Formula; Space group; Case; Functional; Lattice constant a [Å]; Lattice constant c [Å]; Mean distance from the doped site to its 4 nearest neighbours [Å]; Change in volume per atom [%]
Sr3GeO5; I4/mcm; indium substituting for germanium (In_{Ge}), site fraction 1/4; r2SCAN; 6.862; 11.49; 2.007; 1.690